We ran r2SCAN+rVV10 on BCl$_3$ on unpassivated, bare Ru(0001) (molecularly adsorbed at 0.99 per nm²) (remark: at best metastable, as a reacted form is lower in r2SCAN+rVV10) and found that its shortest Cl(adsorbate)-Ru(surface) bond length is 2.44 Å, its shortest B(adsorbate)-Ru(surface) bond length is 2.34 Å and its largest-magnitude change in B-Cl bond length on adsorption (signed) is 0.172 Å.
We ran rev-vdW-DF2 on HCl adsorbed on bare RuO2(110) (coverage 0.85 per nm², reacted: split into Cl (on Ru) and H (on O), 1 Cl-H bond opened) and found that its shortest Cl(adsorbate)-Ru(surface) bond length is 2.34 Å.